First-principles data

- SrPdPtGa5 (space group Imm2): DFT (r2SCAN) unscreened Drude plasma energy 5.04 eV, lowest principal unscreened plasma frequency 4.33 eV, first (lowest) plasmon energy 13.77 eV, localized surface plasmon resonance quality factor −ε1/ε2 at 633 nm 0.55, solar absorptance αs (opaque) 34 %, visible light transmission (VLT) through a 10 nm film 22 %